| Formula | Space group | Case | Functional | Calculated band gap [eV] | lab value |
|---|---|---|---|---|---|
| silver sulfide | Pn-3m | - | r2SCAN0+D4 | 3.69 | Ag2S (α): band gap 0.9 eV (bulk, approximate) |
| As1 Ga3 P2(100) surface | I-4m2 | 7.8 Å film | PBE | 1.09 | - |